First-principles data

Q: What does HSE06 give for triclinic ZnGa$_{2}$STe$_{2}$Se [P1]?
A: The calculated energy band gap is 1.8 eV.